At the LC-ωPBE-D3(BJ)/SMD//B3LYP-D4 level, Hf–N bond cleavage in Hf(OH)$_3$-NHHf(OH)$_3$ (a cluster model of an oxidized hafnium nitride surface) by HF$_2$⁻ in aqueous solution (explicit solvation by 3 further H2O, 1 mol dm⁻³ etchant, mechanism in which the metal first coordinates the new ligand) (remark: this method missed its lab check; the change with temperature is unreliable; the metal has fewer neighbors than in many solids, so may react far more easily than its film; the metal may hold too few waters; ωB97M-V's barriers on metals are below measured ones; forms with a further bridge, which can be much lower, were left out) shows a log10(k$_{Eyring}$/s⁻¹) per bond at 80 °C with 1 mol/L etchant of -1.7.

At the PBE0-D3(BJ)/SMD//B3LYP-D4 level, the aqueous-phase reaction of OH⁻/N(CH$_3$)$_4$⁺ with the low-k OSG model cluster Si(CH$_3$)$_3$–OSiH$_3$ that breaks the Si–O bond (3 extra explicit H2O, [preassociated etchant] = 1 M, associative mechanism) (remark: this method missed its lab check; the change with temperature is unreliable) shows a log₁₀(k$_{TST}$/s⁻¹) per bond (80 °C, [preassociated etchant] = 1 M) of 0.3.

At the r2SCAN-D4/SMD//B3LYP-D4 level, Ge-Ge bond oxidation by HO$_2$⁻ in water (Ge cluster model Ge(GeH$_3$)$_3$-GeH$_3$) (reactants plus 3 explicit H2O, etchant conc. 1 M, multistep oxidative route) (remark: this method missed its lab check; the change with temperature is unreliable; ωB97M-V's barriers for Ge and SiGe are far above those from measured etch rates) shows a log10(k$_{Eyring}$/s⁻¹) per bond at 80 °C with 1 mol/L etchant of -0.2.

According to LC-ωPBE-D3(BJ)/SMD//B3LYP-D4, the breaking of the Zr-O bond by HF(aq) in zirconium silicate modeled as the cluster Zr(OH)$_3$-OSi(OH)$_3$ (explicit solvation by 3 further H2O, 1 mol dm⁻³ etchant, mechanism in which the metal first coordinates the new ligand) (remark: this method missed its lab check; the change with temperature is unreliable; the metal has fewer neighbors than in many solids, so may react far more easily than its film; the metal may hold too few waters; ωB97M-V's barriers on metals are below measured ones; forms with a further bridge, which can be much lower, were left out) has a log10(k$_{Eyring}$/s⁻¹) per bond at 80 °C with 1 mol/L etchant of 4.7.

At the ωB97M-V/C-PCM//B3LYP-D4 level, the aqueous cleavage of the Ge-Si bond of GeHF2-SiH3 (a cluster model of SiGe) by F⁻ (3 further explicit waters, etchant at 1 mol/L, associative path) (remark: this method missed its lab check; the change with temperature is unreliable; B3LYP-D4 and ωB97M-V disagree, so the saddle may be misplaced; ωB97M-V's barriers for Ge and SiGe are far above those from measured etch rates) shows a log10(k$_{Eyring}$/s⁻¹) per bond at 80 °C with 1 mol/L etchant of -8.5.

According to PBE0-D3(BJ)/SMD//B3LYP-D4, the aqueous reaction in which the HO$_2$⁻ anion oxidizes the germanium–silicon bond of the SiGe model cluster Ge(SiH$_3$)(OH)$_2$-SiH$_3$ (reactants plus 3 explicit H2O, etchant conc. 1 M, multistep oxidative route) (remark: this method missed its lab check; the change with temperature is unreliable; another path, with a much lower barrier, may be taken instead; ωB97M-V's barriers for Ge and SiGe are far above those from measured etch rates) has a log10(k$_{Eyring}$/s⁻¹) per bond at 80 °C with 1 mol/L etchant of 7.2.

According to r2SCAN-D4/SMD//B3LYP-D4, the Si-Si bond oxidation step with HO$_2$⁻(aq) for Si(OH)$_2$-Si on a (100)-like edge of a ten-atom cage cluster cut from bulk Si and terminated with H (reactants plus 3 explicit H2O, etchant conc. 1 M, multistep oxidative route) (remark: this method missed its lab check; the change with temperature is unreliable) has a log10(k$_{Eyring}$/s⁻¹) per bond at 80 °C with 1 mol/L etchant of 7.5.

At the PBE0-D3(BJ)/SMD//B3LYP-D4 level, the reaction Si(OSiH$_3$)$_2$F-OSiH$_3$ + HF + HCl (aq, Si-O cleavage, SiO$_2$ cluster model) (3 extra explicit H2O, [preassociated etchant] = 1 M, associative mechanism) (remark: this method missed its lab check; the change with temperature is unreliable) shows a log₁₀(k$_{TST}$/s⁻¹) per bond (80 °C, [preassociated etchant] = 1 M) of 1.1.

At the ωB97M-V/C-PCM//B3LYP-D4 level, OH⁻-induced splitting of Si(NH$_2$)$_3$-NHBH$_2$ (SiBN model cluster) at its Si–N bond under aqueous conditions (3 additional explicit water molecules, 1 M etchant, associative mechanism) (remark: this method missed its lab check; the change with temperature is unreliable; ωB97M-V's Si-N barriers are far below those from measured etch rates) shows a log10(k$_{Eyring}$/s⁻¹) per bond at 80 °C with 1 mol/L etchant of 0.3.

According to LC-ωPBE-D3(BJ)/SMD//B3LYP-D4, aqueous Si–N bond cleavage in Si(NH$_2$)$_2$(OH)-NHSiH$_3$ (Si3N4 cluster model) by H2O with the assistance of H$_2$SO$_4$ (3 extra explicit H2O, [preassociated etchant] = 1 M, associative mechanism) (remark: this method missed its lab check; the change with temperature is unreliable; probably overstates the barrier, as another protonated group would leave first; ωB97M-V's Si-N barriers are far below those from measured etch rates) has a log₁₀(k$_{TST}$/s⁻¹) per bond (80 °C, [preassociated etchant] = 1 M) of 5.9 and a log₁₀(k$_{TST}$/s⁻¹) per bond (160 °C, [preassociated etchant] = 1 M) of 7.3.

According to ωB97M-V/C-PCM//B3LYP-D4, Ga–As bond cleavage in GaCl$_2$(H$_2$O)-AsH$_2$ (a cluster model of GaAs) by HBr in aqueous solution (explicit solvation by 3 extra waters, 1 molar etchant in preassociated form, bond from metal to entering group formed first) (remark: this method missed its lab check; the change with temperature is unreliable; the metal has fewer neighbors than in many solids, so may react far more easily than its film; the metal may hold too few waters; ωB97M-V's barriers on metals are below measured ones) has a log₁₀(k$_{TST}$/s⁻¹) per bond (80 °C, [preassociated etchant] = 1 M) of 3.1.

According to r2SCAN-D4/SMD//B3LYP-D4, the aqueous cleavage of the Si-O bond of Si(CH2NH2)(OH)2-OSiH3 (a cluster model of a low-k film or a silane's monolayer) by HF2⁻ (3 additional explicit water molecules, 1 M etchant, associative mechanism) (remark: this method missed its lab check; the change with temperature is unreliable) has a log10(k$_{Eyring}$/s⁻¹) per bond at 80 °C with 1 mol/L etchant of 6.1.

At the PBE0-D3(BJ)/SMD//B3LYP-D4 level, HF$_2$⁻-induced splitting of Si(NH$_2$)$_3$-CH$_2$SiH$_3$ (SiCN model cluster) at its Si–C bond under aqueous conditions (3 additional explicit water molecules, 1 M etchant, associative mechanism) (remark: this method missed its lab check; the change with temperature is unreliable; probably overstates the barrier, as another protonated group would leave first) shows a log10(k$_{Eyring}$/s⁻¹) per bond at 80 °C with 1 mol/L etchant of -4.8.

According to PBE0-D3(BJ)/SMD//B3LYP-D4, B–O bond breaking by HF$_2$⁻(aq) in the BF$_2$-OSi(OH)$_3$ cluster model of borosilicate glass (3 additional explicit water molecules, 1 M etchant, associative mechanism) (remark: this method missed its lab check; the change with temperature is unreliable; rough, as its top isn't a saddle; a lower path may exist) has a log10(k$_{Eyring}$/s⁻¹) per bond at 80 °C with 1 mol/L etchant of -3.3.

According to PBE0-D3(BJ)/SMD//B3LYP-D4, Si–N bond cleavage in Si(OH)$_3$-NHSi(CH$_3$)$_3$ (a cluster model of SiCN) by H$_3$PO$_4$ in aqueous solution (3 additional explicit water molecules, 1 M etchant, associative mechanism) (remark: this method missed its lab check; the change with temperature is unreliable; ωB97M-V's Si-N barriers are far below those from measured etch rates) has a log10(k$_{Eyring}$/s⁻¹) per bond at 80 °C with 1 mol/L etchant of 8.7 and a log10(k$_{Eyring}$/s⁻¹) per bond at 160 °C with 1 mol/L etchant of 7.4.

At the PBE0-D3(BJ)/SMD//B3LYP-D4 level, the aqueous cleavage of the Si-Si bond of SiH2-Si on an edge of a ten-atom cage cut from silicon and capped with H, as on a (100) face (a cluster model of silicon) by F⁻ (3 further explicit waters, etchant at 1 mol/L, direct path with no adduct) (remark: this method missed its lab check; the change with temperature is unreliable) shows a log10(k$_{Eyring}$/s⁻¹) per bond at 80 °C with 1 mol/L etchant of -4.2.

At the LC-ωPBE-D3(BJ)/SMD//B3LYP-D4 level, Si–N bond cleavage in Si(CH$_3$)$_2$(NH$_2$)-NHSiH$_3$ (a cluster model of SiCN) by HF in aqueous solution (3 additional explicit water molecules, 1 M etchant, associative mechanism) (remark: this method missed its lab check; the change with temperature is unreliable; probably overstates the barrier, as another protonated group would leave first; ωB97M-V's Si-N barriers are far below those from measured etch rates) shows a log10(k$_{Eyring}$/s⁻¹) per bond at 80 °C with 1 mol/L etchant of 4.5.

According to LC-ωPBE-D3(BJ)/SMD//B3LYP-D4, B–O bond breaking by NH$_2$O⁻(aq) in the B(OH)$_2$-OSi(OH)$_3$ cluster model of borosilicate glass (3 additional explicit water molecules, 1 M etchant, associative mechanism) (remark: this method missed its lab check; the change with temperature is unreliable) has a log10(k$_{Eyring}$/s⁻¹) per bond at 80 °C with 1 mol/L etchant of 5.3.

According to PBE0-D3(BJ)/SMD//B3LYP-D4, the aqueous oxidation of the Ge-H bond of GeF3-H by HO2⁻ (3 further explicit waters, etchant at 1 mol/L, multistep oxidation) (remark: this method missed its lab check; the change with temperature is unreliable; ωB97M-V's barriers for Ge and SiGe are far above those from measured etch rates) has a log10(k$_{Eyring}$/s⁻¹) per bond at 80 °C with 1 mol/L etchant of -2.7.

At the LC-ωPBE-D3(BJ)/SMD//B3LYP-D4 level, the aqueous cleavage of the Zn-O bond of Zn(OH)(H2O)2-OZn(OH)(H2O)2 (a cluster model of an oxide of In, Ga, Zn or Sn, such as IGZO or ITO) by acid hydrolysis with H3O⁺ (3 further explicit waters, etchant at 1 mol/L, hydrolysis) (remark: this method missed its lab check; the change with temperature is unreliable; a structure keeps a stray imaginary mode; the metal has fewer neighbors than in many solids, so may react far more easily than its film; the metal may hold too few waters; ωB97M-V's barriers on metals are below measured ones; forms with a further bridge, which can be much lower, were left out) shows a log10(k$_{Eyring}$/s⁻¹) per bond at 80 °C with 1 mol/L etchant of 8.5 and a log10(k$_{Eyring}$/s⁻¹) per bond at 160 °C with 1 mol/L etchant of 9.3.

At the r2SCAN-D4/SMD//B3LYP-D4 level, the aqueous cleavage of the Zn-O bond of Zn(OH)(H2O)2-OGa(OH)2(H2O) (a cluster model of an oxide of In, Ga, Zn or Sn, such as IGZO or ITO) by acid hydrolysis with H3O⁺ (explicit solvation by 3 extra waters, 1 molar etchant, hydrolytic mechanism) (remark: this method missed its lab check; the change with temperature is unreliable; the metal has fewer neighbors than in many solids, so may react far more easily than its film; the metal may hold too few waters; ωB97M-V's barriers on metals are below measured ones; forms with a further bridge, which can be much lower, were left out) shows a log10(k$_{Eyring}$/s⁻¹) per bond at 80 °C with 1 mol/L etchant of 10.2 and a log10(k$_{Eyring}$/s⁻¹) per bond at 160 °C with 1 mol/L etchant of 10.6.

According to DLPNO-CCSD(T)/CBS//B3LYP-D4 plus ωB97M-V/SMD solvation, the aqueous cleavage of the B-N bond of B(OH)2-NHBH2 (a cluster model of boron nitride) by OH⁻ (3 additional explicit water molecules, 1 M etchant, associative mechanism) (remark: this method missed its lab check; the change with temperature is unreliable) has a log10(k$_{Eyring}$/s⁻¹) per bond at 80 °C with 1 mol/L etchant of -0.3.

At the LC-ωPBE-D3(BJ)/SMD//B3LYP-D4 level, the breaking of the Ge-H bond by aqueous OH⁻ in germanium modeled as the cluster GeH(GeH$_3$)(OH)-H (3 additional explicit water molecules, 1 M etchant, associative mechanism) (remark: this method missed its lab check; the change with temperature is unreliable; ωB97M-V's barriers for Ge and SiGe are far above those from measured etch rates) shows a log10(k$_{Eyring}$/s⁻¹) per bond at 80 °C with 1 mol/L etchant of -5.9.

At the DLPNO-CCSD(T)/CBS//B3LYP-D4 plus ωB97M-V/SMD solvation level, the aqueous oxidation of the Si-H bond of Si(SiH3)2F-H (a cluster model of silicon) by HO2⁻ (3 further explicit waters, etchant at 1 mol/L, multistep oxidation) (remark: this method missed its lab check; the change with temperature is unreliable) shows a log10(k$_{Eyring}$/s⁻¹) per bond at 80 °C with 1 mol/L etchant of 6.4.

According to ωB97M-V/C-PCM//B3LYP-D4, Ga–As bond cleavage in GaCl$_2$(H$_2$O)-AsH$_2$ (a cluster model of GaAs) by HF in aqueous solution (explicit solvation by 3 further H2O, 1 mol dm⁻³ etchant, mechanism in which the metal first coordinates the new ligand) (remark: this method missed its lab check; the change with temperature is unreliable; the metal has fewer neighbors than in many solids, so may react far more easily than its film; the metal may hold too few waters; ωB97M-V's barriers on metals are below measured ones) has a log10(k$_{Eyring}$/s⁻¹) per bond at 80 °C with 1 mol/L etchant of 2.6.

At the LC-ωPBE-D3(BJ)/SMD//B3LYP-D4 level, the aqueous oxidation of the Si-H bond of Si(OSiH3)3-H (a cluster model of silicon's native oxide) by H2O2 with NH3 (multi-step oxidation pathway, 3 extra explicit waters, 1 mol L⁻¹ pre-associated etchant) (remark: this method missed its lab check; the change with temperature is unreliable) shows a log₁₀(k$_{TST}$/s⁻¹) per bond (80 °C, [preassociated etchant] = 1 M) of -5.1.

According to r2SCAN-D4/SMD//B3LYP-D4, the splitting of the Nb–N bond of NbO(OH)2-NHNbO(OH)2 (a molecular model of the oxidised surface of niobium nitride) on reaction with HF in water (3 further explicit waters, etchant at 1 mol/L, a path on which the metal first binds the new group) (remark: this method missed its lab check; the change with temperature is unreliable; the metal has fewer neighbors than in many solids, so may react far more easily than its film; the metal may hold too few waters; ωB97M-V's barriers on metals are below measured ones; forms with a further bridge, which can be much lower, were left out) has a log10(k$_{Eyring}$/s⁻¹) per bond at 80 °C with 1 mol/L etchant of 7.6.

At the PBE0-D3(BJ)/SMD//B3LYP-D4 level, the aqueous cleavage of the Si-N bond of Si(NH2)2F-NHSiH3 (a cluster model of silicon nitride) by two HF (3 further explicit waters, etchant at 1 mol/L, its parts already together, associative path) (remark: this method missed its lab check; the change with temperature is unreliable; probably overstates the barrier, as another protonated group would leave first; ωB97M-V's Si-N barriers are far below those from measured etch rates) shows a log₁₀(k$_{TST}$/s⁻¹) per bond (80 °C, [preassociated etchant] = 1 M) of 5.1.

At the DLPNO-CCSD(T)/CBS//B3LYP-D4 plus ωB97M-V/SMD solvation level, the cleavage of the Si–H bond in the SiH$_2$(GeH$_3$)–H cluster model of SiGe by OH⁻ in aqueous solution (3 additional explicit water molecules, 1 M etchant, associative mechanism) (remark: this method missed its lab check; the change with temperature is unreliable) shows a log10(k$_{Eyring}$/s⁻¹) per bond at 80 °C with 1 mol/L etchant of 0.2.

According to r2SCAN-D4/SMD//B3LYP-D4, the aqueous reaction in which the HO$_2$⁻ anion oxidizes the germanium–silicon bond of the SiGe model cluster GeH$_2$(SiH$_3$)-SiH$_3$ (reactants plus 3 explicit H2O, etchant conc. 1 M, multistep oxidative route) (remark: this method missed its lab check; the change with temperature is unreliable; ωB97M-V's barriers for Ge and SiGe are far above those from measured etch rates) has a log10(k$_{Eyring}$/s⁻¹) per bond at 80 °C with 1 mol/L etchant of 6.4.

At the PBE0-D3(BJ)/SMD//B3LYP-D4 level, the aqueous cleavage of the Si-Ge bond of Si(OSiH3)2(GeH3)-GeH3 (a cluster model of SiGe under its native oxide) by HF (3 further explicit waters, etchant at 1 mol/L, associative path) (remark: this method missed its lab check; the change with temperature is unreliable; ωB97M-V's barriers for Ge and SiGe are far above those from measured etch rates) shows a log10(k$_{Eyring}$/s⁻¹) per bond at 80 °C with 1 mol/L etchant of 1.2.

According to PBE0-D3(BJ)/SMD//B3LYP-D4, the aqueous cleavage of the Si-H bond of Si(OSiH3)3-H (a cluster model of silicon's native oxide) by F⁻ with NH4⁺ (3 extra explicit H2O, [preassociated etchant] = 1 M, associative mechanism) (remark: this method missed its lab check; the change with temperature is unreliable; B3LYP-D4 and ωB97M-V disagree, so the saddle may be misplaced) has a log₁₀(k$_{TST}$/s⁻¹) per bond (80 °C, [preassociated etchant] = 1 M) of 0.5.